Simulation summary

[r2SCAN with HSE06's shift] amorphous Zr0.36La0.26Si0.26Ti0.12O1.87 (remark: a learned potential made the glass): calculated Tauc gap = 4.82 eV, refractive index at 633 nm = 1.990
[r2SCAN with HSE06's shift] amorphous Ge0.39As0.23Te0.07Se0.31 (remark: a learned potential made the glass; this method failed a lab check: Tauc gap, between like materials): calculated Tauc gap = 0.717 eV
[r2SCAN with HSE06's shift] amorphous Al0.27Hf0.26W0.24Nb0.23O2.22 (remark: a learned potential made the glass): calculated Tauc gap = 4.25 eV, refractive index at 633 nm = 1.927
[r2SCAN with HSE06's shift] amorphous Ga–Ge–Se (30 at.% Ga, 10 at.% Ge and 60 at.% Se) (remark: a learned potential made the glass; this method failed a lab check: Tauc gap, between like materials): calculated Tauc gap = 1.84 eV
[r2SCAN with HSE06's shift] amorphous Zr0.74W0.26O2.26 (remark: a learned potential made the glass): calculated Tauc gap = 4.22 eV, refractive index at 633 nm = 2.141
[r2SCAN with HSE06's shift] amorphous Ge0.18Te0.49Se0.33 (remark: a learned potential made the glass; this method failed a lab check: Tauc gap, between like materials): calculated Tauc gap = 0.895 eV
[r2SCAN with HSE06's shift] amorphous Ta51Ti25Hf24 oxide (remark: a learned potential made the glass): calculated Tauc gap = 4.26 eV, refractive index at 633 nm = 2.179
[r2SCAN with HSE06's shift] amorphous Si0.29As0.4Te0.31 (remark: a learned potential made the glass; this method failed a lab check: Tauc gap, between like materials): calculated Tauc gap = 0.894 eV
[r2SCAN with HSE06's shift] amorphous As0.24Sb0.35Se0.41 (remark: a learned potential made the glass; this method failed a lab check: Tauc gap, between like materials): calculated Tauc gap = 0.854 eV
[r2SCAN with HSE06's shift] amorphous Si0.73B0.19Al0.08O1.865 (remark: a learned potential made the glass): calculated Tauc gap = 7.80 eV, refractive index at 633 nm = 1.475
[r2SCAN with HSE06's shift] amorphous Ti0.47La0.2Al0.18Nb0.15O1.885 (remark: a learned potential made the glass): calculated Tauc gap = 4.35 eV, refractive index at 633 nm = 2.161
[r2SCAN with HSE06's shift] amorphous As25Ge11Ga5Te59 (remark: a learned potential made the glass; this method failed a lab check: Tauc gap, between like materials): calculated Tauc gap = 0.689 eV
[r2SCAN with HSE06's shift] amorphous Si0.62Al0.26Mg0.12O1.75 (remark: a learned potential made the glass): calculated Tauc gap = 6.46 eV, refractive index at 633 nm = 1.519
[r2SCAN with HSE06's shift] amorphous boron silicon aluminum oxynitride (Si/(B+Si+Al) = 0.34, Al/(B+Si+Al) = 0.28, N/(N+O) = 0.44) (remark: a learned potential made the glass): calculated Tauc gap = 5.29 eV, refractive index at 633 nm = 1.729
[r2SCAN with HSE06's shift] amorphous Al0.5Si0.3Zr0.2O1.75 (remark: a learned potential made the glass): calculated Tauc gap = 5.69 eV, refractive index at 633 nm = 1.729
[r2SCAN with HSE06's shift] amorphous Ge0.22Se0.66S0.12 (remark: a learned potential made the glass; this method failed a lab check: Tauc gap, between like materials): calculated Tauc gap = 1.81 eV
[r2SCAN with HSE06's shift] amorphous Si81Mg19 oxynitride with 69% N (remark: a learned potential made the glass): calculated Tauc gap = 4.99 eV, refractive index at 633 nm = 1.888
[r2SCAN with HSE06's shift] amorphous Sc36Al35Hf29 oxide (remark: a learned potential made the glass): calculated Tauc gap = 5.69 eV, refractive index at 633 nm = 1.965
[r2SCAN with HSE06's shift] amorphous Ge0.32Te0.52S0.16 (remark: a learned potential made the glass; this method failed a lab check: Tauc gap, between like materials): calculated Tauc gap = 0.713 eV
[r2SCAN with HSE06's shift] amorphous boron magnesium silicon oxynitride (Mg/(B+Mg+Si) = 0.22, Si/(B+Mg+Si) = 0.08, N/(N+O) = 0.2) (remark: a learned potential made the glass): calculated Tauc gap = 5.06 eV, refractive index at 633 nm = 1.610
[r2SCAN with HSE06's shift] amorphous Ge0.3Sb0.33S0.37 (remark: a learned potential made the glass; this method failed a lab check: Tauc gap, between like materials): calculated Tauc gap = 0.421 eV
[r2SCAN with HSE06's shift] amorphous Sn43In26Al20Zn11 oxide (remark: a learned potential made the glass): calculated Tauc gap = 2.52 eV, refractive index at 633 nm = 2.002
[r2SCAN with HSE06's shift] amorphous Al64Y36 oxide (remark: a learned potential made the glass): calculated Tauc gap = 5.73 eV, refractive index at 633 nm = 1.793
[r2SCAN with HSE06's shift] amorphous Hf51La29Sc20 oxynitride with 50% N (remark: a learned potential made the glass): calculated Tauc gap = 3.17 eV, refractive index at 633 nm = 2.441